{"compound": "wurtzite CoO(0001) with 5.7 bridging OH per nm² (a model of cobalt's native oxide)", "system": "bis(ethylbenzene)molybdenum adsorbed, 1.40 nm² cell, gas at 10 Pa", "method": "transition-state theory on optB88-vdW//r2SCAN+rVV10", "remark": "not checked against measurements; this method nearly closes the oxide's gap", "log10 of the equilibrium fractional coverage by the intact molecule, ignoring reactions (250 °C)": -3.4}